Calculated properties

Compound; Space group; Method; Result
Co4Al3Si; #123; r2SCAN; "ε″ (interband, 0.5 eV) 29; ε″ (interband, 0.75 eV) 20; ε″ (interband, 1 eV) 16; ε″ (interband, 1.25 eV) 13; ε″ (interband, 1.5 eV) 13; ε″ (interband, 2 eV) 13"
La2CoCuN; #123; r2SCAN; "ε″ (interband, 3 eV) 9.3; ε″ (interband, 5 eV) 6.7"
MgTi2Pt4Zn; #166; r2SCAN; "ε″ (interband, 3 eV) 12; ε″ (interband, 5 eV) 9.7"
yttrium nickelate; #167; r2SCAN+U; "ε″ (interband, 0.5 eV) 4.1; ε″ (interband, 0.75 eV) 4.5; ε″ (interband, 1 eV) 5.9; ε″ (interband, 1.25 eV) 6.5; ε″ (interband, 1.5 eV) 5.5; ε″ (interband, 2 eV) 3.3"
Ca4MgTa3N8; #166; r2SCAN; "ε″ (interband, 0.5 eV) 2.9; ε″ (interband, 0.75 eV) 0.64; ε″ (interband, 1 eV) 0.25; ε″ (interband, 1.25 eV) 0.97; ε″ (interband, 1.5 eV) 0.79; ε″ (interband, 2 eV) 1.4"
Pd3Ag; Imm2; r2SCAN; "ε″ (interband, 3 eV) 10; ε″ (interband, 5 eV) 5.2"
CaAu4Zn2Ga; #166; r2SCAN; "ε″ (interband, 3 eV) 6.1; ε″ (interband, 5 eV) 4.4"
Y2AgZn3Al4; #115; r2SCAN; "ε″ (interband, 0.5 eV) 45; ε″ (interband, 0.75 eV) 29; ε″ (interband, 1 eV) 27; ε″ (interband, 1.25 eV) 21; ε″ (interband, 1.5 eV) 25; ε″ (interband, 2 eV) 22"
Ca2Au5Si; #107; r2SCAN; "ε″ (interband, 0.5 eV) 72; ε″ (interband, 0.75 eV) 55; ε″ (interband, 1 eV) 42; ε″ (interband, 1.25 eV) 39; ε″ (interband, 1.5 eV) 25; ε″ (interband, 2 eV) 15"
Ba4Pt3Cu; #25; r2SCAN; "ε″ (interband, 3 eV) 12; ε″ (interband, 5 eV) 5.0"
TaPt4Zn3; #123; r2SCAN; "ε″ (interband, 3 eV) 13; ε″ (interband, 5 eV) 8.1"
La2Pd5Cu2In; #127; r2SCAN; "ε″ (interband, 0.5 eV) 58; ε″ (interband, 0.75 eV) 42; ε″ (interband, 1 eV) 35; ε″ (interband, 1.25 eV) 23; ε″ (interband, 1.5 eV) 23; ε″ (interband, 2 eV) 22"